Calculated properties

Q: What does AM05 give for Ni (nickel) [Fm-3m]?
A: The total magnetic moment per atom is 0.65 Bohr magnetons per atom.
In the lab, it shows a saturation moment per atom of 0.606 μB (at absolute zero).

Task: estimate the LDA result for Ga6Al12P3Si2As13 [P31m] (close dopant pair).
Answer: unit-cell parameter a 6.802 Å, unit cell dimension c 19.73 Å and closest separation of the Si atom pair 3.927 Å

Q: What does optB88-vdW give for Br substituting for S (3-fold site) in PbZnS2 [R3m] (1 in 14)?
A: The calculated largest energy gap near the Fermi level is 1.004 eV and the calculated gap between the highest occupied and lowest unoccupied levels is 0.000 eV.

Q: What does PBE0 give for a (100) slab of In3Ga2As5 [Imm2] (thickness t = 8.4 Å)?
A: The calculated E_gap is 2.26 eV.